Computed values

## boron nitride (BN) (P-6m2), tin-for-boron substitution (SnB) (site 1 of 2), 1-in-18 replacement
LDA results
remark: doubtful: it includes the strain energy of another functional's geometry
substitution energy: 6.58 eV

## tungsten disulfide (WS2), antimony-for-sulfur substitution (SbS) in a sheet, -2% in-plane biaxial strain, 1 in 24 substituted
PET-MAD-S 1.6+D3(BJ) (machine-learned potential) results
substitution energy: 2.02 eV

## chalcopyrite BeSnAs2 (I-42d), Al substituting for Sn, 1 in 8
r²SCAN results
substitution energy: -0.32 eV

## ordered WSSe0.5Te0.5 (P3m1), niobium-for-tungsten substitution (NbW) (next to 3 S and 3 Te), 1-in-8 replacement
r2SCAN+D3(BJ) results
substitution energy: -1.08 eV

## CaPd3O4 (Pm-3n), fluorine-for-oxygen substitution (FO), 1-in-16 replacement
PBE results
remark: doubtful: it includes the strain energy of another functional's geometry
substitution energy: -0.15 eV

## ordered AlP0.5As0.5 (P3m1), tellurium-for-phosphorus substitution (TeP), biaxial ε∥ = +1.2% on (0001), doping level 1/9
LAK results
remark: doubtful: it includes the strain energy of another functional's geometry
substitution energy: 2.11 eV

## NaLiAsPN4 (I-4), sulfur-for-nitrogen substitution (SN), 1-in-16 replacement
PBEsol results
substitution energy: 1.84 eV

## In3NP2 (Pm), germanium-for-nitrogen substitution (GeN) (site 2 of 2), 1-in-4 replacement
PBEsol results
substitution energy: 0.69 eV

## Mo2Se3Te (P3m1), N substituting for Se (site 3 of 3), under -1.5% of biaxial strain in the (0001) plane, 1 in 12
LDA results
remark: doubtful: it includes the strain energy of another functional's geometry
substitution energy: 0.56 eV

## molybdenum mononitride (MoN) (Amm2), niobium-for-molybdenum substitution (NbMo), biaxial ε∥ = -3% on (10-10), doping level 1/16
PBEsol results
substitution energy: -1.56 eV

## Hf2TaSe6 (P-3m1), chlorine-for-selenium substitution (ClSe) (site 2 of 3), 1-in-24 replacement
PET-MAD-S 1.6 (machine-learned potential) results
remark: doubtful: it includes the strain energy of another functional's geometry
substitution energy: -1.02 eV

## Ge5Si (P2_1), bismuth-for-silicon substitution (BiSi), 1-in-4 replacement
r²SCAN results
remark: doubtful: it includes the strain energy of another functional's geometry
substitution energy: 1.37 eV

## LaSi2TaO8 (I-4m2), In substituting for Si (site 2 of 2), 1 in 6
AM05 results
remark: doubtful: it includes the strain energy of another functional's geometry
substitution energy: 4.96 eV

## yttrium tantalate (YTaO4) (P2_1), nitrogen-for-oxygen substitution (NO) (next to 3 O, 2 Ta and 2 Y), 1-in-16 replacement
optB86b-vdW results
remark: doubtful: it includes the strain energy of another functional's geometry
substitution energy: 5.16 eV

## TiNbInC (P-6m2), silver-for-indium substitution (AgIn) (next to 6 In and 6 Nb), 1-in-8 replacement
PBEsol results
substitution energy: 0.91 eV

## PdPtSTe (R3m), Sb substituting for S, 1 in 7
PET-MAD-S 1.6 (machine-learned potential) results
remark: doubtful: it includes the strain energy of another functional's geometry
substitution energy: -0.22 eV